scalar-relativistic MP2 run on free pair of neutral niobium and tantalum atoms, lowest unrestricted SCF solution located (remark: unlike r2SCAN's) finished: net number of unpaired electrons at 1.6 Å = 0.00, net number of unpaired electrons at 1.8 Å = 0.00
scalar-relativistic r2SCAN run on free pair of neutral phosphorus and bromine atoms, lowest unrestricted SCF solution located finished: net number of unpaired electrons at 1.8 Å = 2, net number of unpaired electrons at 2 Å = 2
scalar-relativistic r2SCAN run on an isolated pair of neutral Ne and Sn atoms, lowest electronic state found, spin-unrestricted finished: net number of unpaired electrons at 0.5 Å = 0.00, net number of unpaired electrons at 0.6 Å = 0.00, net number of unpaired electrons at 0.7 Å = 0.00, net number of unpaired electrons at 0.8 Å = 0.00, net number of unpaired electrons at 0.9 Å = 2, net number of unpaired electrons at 1 Å = 2
scalar-relativistic r2SCAN run on free pair of neutral lithium and vanadium atoms, lowest unrestricted SCF solution located finished: net number of unpaired electrons at 0.3 Å = 2, net number of unpaired electrons at 0.35 Å = 0.00, net number of unpaired electrons at 0.4 Å = 0.00, net number of unpaired electrons at 0.45 Å = 0.00, net number of unpaired electrons at 0.5 Å = 0.00, net number of unpaired electrons at 0.6 Å = 0.00
scalar-relativistic r2SCAN run on free pair of neutral argon and bromine atoms, lowest unrestricted SCF solution located finished: net number of unpaired electrons at 0.2 Å = 1, net number of unpaired electrons at 0.25 Å = 1, net number of unpaired electrons at 0.3 Å = 1, net number of unpaired electrons at 0.35 Å = 1, net number of unpaired electrons at 0.4 Å = 1, net number of unpaired electrons at 0.45 Å = 1
scalar-relativistic Hartree-Fock run on free pair of neutral lithium and niobium atoms, lowest unrestricted SCF solution located (remark: unlike r2SCAN's) finished: net number of unpaired electrons at 0.3 Å = 4, net number of unpaired electrons at 0.5 Å = 0.00, net number of unpaired electrons at 1.3 Å = 6, net number of unpaired electrons at 1.4 Å = 6
scalar-relativistic Hartree-Fock run on an isolated pair of neutral Cr and Pb atoms, lowest electronic state found, spin-unrestricted (remark: unlike r2SCAN's) finished: net number of unpaired electrons at 1.1 Å = 6, net number of unpaired electrons at 1.2 Å = 6, net number of unpaired electrons at 1.3 Å = 8, net number of unpaired electrons at 1.4 Å = 8, net number of unpaired electrons at 2 Å = 8, net number of unpaired electrons at 2.2 Å = 8
scalar-relativistic ωB97M-V run on free pair of neutral beryllium and gallium atoms, lowest unrestricted SCF solution located (remark: unlike r2SCAN's) finished: net number of unpaired electrons at 0.7 Å = 1, net number of unpaired electrons at 1.8 Å = 1
scalar-relativistic ωB97M-V run on an isolated pair of neutral N and Si atoms, lowest electronic state found, spin-unrestricted (remark: unlike r2SCAN's) finished: net number of unpaired electrons at 0.1 Å = 1
scalar-relativistic r2SCAN run on free pair of neutral fluorine and nickel atoms, lowest unrestricted SCF solution located finished: net number of unpaired electrons at 1.5 Å = 1
scalar-relativistic r2SCAN run on free pair of neutral chromium and osmium atoms, lowest unrestricted SCF solution located finished: net number of unpaired electrons at 0.7 Å = 2, net number of unpaired electrons at 0.8 Å = 2, net number of unpaired electrons at 0.9 Å = 2, net number of unpaired electrons at 1 Å = 2, net number of unpaired electrons at 1.1 Å = 2, net number of unpaired electrons at 1.2 Å = 2
scalar-relativistic r2SCAN run on free pair of neutral calcium and rhodium atoms, lowest unrestricted SCF solution located finished: net number of unpaired electrons at 2 Å = 1
scalar-relativistic r2SCAN run on free pair of neutral fluorine and cesium atoms, lowest unrestricted SCF solution located finished: net number of unpaired electrons at 0.2 Å = 2, net number of unpaired electrons at 0.25 Å = 2, net number of unpaired electrons at 0.3 Å = 2, net number of unpaired electrons at 0.35 Å = 2, net number of unpaired electrons at 0.4 Å = 2, net number of unpaired electrons at 0.45 Å = 2
scalar-relativistic Hartree-Fock run on free pair of neutral xenon and tantalum atoms, lowest unrestricted SCF solution located (remark: unlike r2SCAN's) finished: net number of unpaired electrons at 0.5 Å = 3, net number of unpaired electrons at 0.9 Å = 3, net number of unpaired electrons at 1 Å = 3, net number of unpaired electrons at 1.3 Å = 5, net number of unpaired electrons at 1.4 Å = 5, net number of unpaired electrons at 1.5 Å = 5
scalar-relativistic ωB97M-V run on free pair of neutral fluorine and lutetium atoms, lowest unrestricted SCF solution located (remark: unlike r2SCAN's) finished: net number of unpaired electrons at 0.45 Å = 2, net number of unpaired electrons at 0.5 Å = 2, net number of unpaired electrons at 0.6 Å = 2, net number of unpaired electrons at 0.7 Å = 2
scalar-relativistic r2SCAN run on an isolated pair of neutral Si and Pd atoms, lowest electronic state found, spin-unrestricted finished: net number of unpaired electrons at 0.5 Å = 2, net number of unpaired electrons at 0.6 Å = 0.00, net number of unpaired electrons at 0.7 Å = 2, net number of unpaired electrons at 0.8 Å = 2, net number of unpaired electrons at 0.9 Å = 2, net number of unpaired electrons at 1 Å = 2
scalar-relativistic MP2 run on free pair of neutral calcium and xenon atoms, lowest unrestricted SCF solution located (remark: unlike r2SCAN's) finished: net number of unpaired electrons at 1.2 Å = 2, net number of unpaired electrons at 1.3 Å = 2
scalar-relativistic ωB97M-V run on free pair of neutral silicon and phosphorus atoms, lowest unrestricted SCF solution located (remark: unlike r2SCAN's) finished: net number of unpaired electrons at 0.3 Å = 3
scalar-relativistic r2SCAN run on free pair of neutral sodium and aluminum atoms, lowest unrestricted SCF solution located finished: net number of unpaired electrons at 2.4 Å = 2, net number of unpaired electrons at 2.6 Å = 2
scalar-relativistic LDA run on an isolated pair of neutral Zr and Xe atoms, lowest electronic state found, spin-unrestricted (remark: unlike r2SCAN's) finished: net number of unpaired electrons at 0.6 Å = 2, net number of unpaired electrons at 1.1 Å = 0.00, net number of unpaired electrons at 1.3 Å = 0.00, net number of unpaired electrons at 1.4 Å = 2, net number of unpaired electrons at 1.5 Å = 2, net number of unpaired electrons at 1.6 Å = 2
scalar-relativistic MP2 run on free pair of neutral ruthenium and lead atoms, lowest unrestricted SCF solution located (remark: unlike r2SCAN's) finished: net number of unpaired electrons at 2.4 Å = 4
scalar-relativistic Hartree-Fock run on free pair of neutral tin and iridium atoms, lowest unrestricted SCF solution located (remark: unlike r2SCAN's) finished: net number of unpaired electrons at 1 Å = 3, net number of unpaired electrons at 1.1 Å = 3, net number of unpaired electrons at 1.2 Å = 3
scalar-relativistic ωB97M-V run on free pair of neutral niobium and antimony atoms, lowest unrestricted SCF solution located (remark: unlike r2SCAN's) finished: net number of unpaired electrons at 0.4 Å = 0.00, net number of unpaired electrons at 0.45 Å = 0.00, net number of unpaired electrons at 1.3 Å = 0.00
scalar-relativistic PBE0 run on an isolated pair of neutral Cd and In atoms, lowest electronic state found, spin-unrestricted (remark: unlike r2SCAN's) finished: net number of unpaired electrons at 0.5 Å = 3
scalar-relativistic r2SCAN run on free pair of neutral hydrogen and molybdenum atoms, lowest unrestricted SCF solution located finished: net number of unpaired electrons at 0.25 Å = 5, net number of unpaired electrons at 0.3 Å = 5, net number of unpaired electrons at 0.35 Å = 5, net number of unpaired electrons at 0.4 Å = 5, net number of unpaired electrons at 0.45 Å = 5, net number of unpaired electrons at 0.5 Å = 5
scalar-relativistic PBE0 run on an isolated pair of neutral I and Au atoms, lowest electronic state found, spin-unrestricted (remark: unlike r2SCAN's) finished: net number of unpaired electrons at 0.6 Å = 2, net number of unpaired electrons at 0.7 Å = 2, net number of unpaired electrons at 0.9 Å = 2
scalar-relativistic r2SCAN run on free pair of neutral titanium and lanthanum atoms, lowest unrestricted SCF solution located finished: net number of unpaired electrons at 1.4 Å = 3, net number of unpaired electrons at 1.5 Å = 3, net number of unpaired electrons at 1.6 Å = 1, net number of unpaired electrons at 1.8 Å = 1, net number of unpaired electrons at 2 Å = 1
scalar-relativistic r2SCAN run on free pair of neutral magnesium and zinc atoms, lowest unrestricted SCF solution located finished: net number of unpaired electrons at 2 Å = 0.00, net number of unpaired electrons at 2.2 Å = 0.00, net number of unpaired electrons at 2.4 Å = 0.00, net number of unpaired electrons at 2.6 Å = 0.00, net number of unpaired electrons at 2.8 Å = 0.00, net number of unpaired electrons at 3 Å = 0.00
scalar-relativistic ωB97M-V run on free pair of neutral copper and bismuth atoms, lowest unrestricted SCF solution located (remark: unlike r2SCAN's) finished: net number of unpaired electrons at 0.35 Å = 4, net number of unpaired electrons at 1.1 Å = 0.00
scalar-relativistic r2SCAN run on free pair of neutral beryllium and phosphorus atoms, lowest unrestricted SCF solution located finished: net number of unpaired electrons at 0.7 Å = 1, net number of unpaired electrons at 0.8 Å = 1, net number of unpaired electrons at 0.9 Å = 1, net number of unpaired electrons at 1 Å = 1, net number of unpaired electrons at 1.1 Å = 1, net number of unpaired electrons at 1.2 Å = 1
scalar-relativistic r2SCAN run on free pair of neutral selenium and lead atoms, lowest unrestricted SCF solution located finished: net number of unpaired electrons at 0.9 Å = 0.00, net number of unpaired electrons at 1 Å = 0.00, net number of unpaired electrons at 1.1 Å = 0.00, net number of unpaired electrons at 1.2 Å = 0.00, net number of unpaired electrons at 1.3 Å = 0.00, net number of unpaired electrons at 1.4 Å = 0.00
scalar-relativistic r2SCAN run on free pair of neutral copper and krypton atoms, lowest unrestricted SCF solution located finished: net number of unpaired electrons at 1.2 Å = 1, net number of unpaired electrons at 1.3 Å = 1, net number of unpaired electrons at 1.4 Å = 1, net number of unpaired electrons at 1.5 Å = 1, net number of unpaired electrons at 1.6 Å = 1, net number of unpaired electrons at 1.8 Å = 1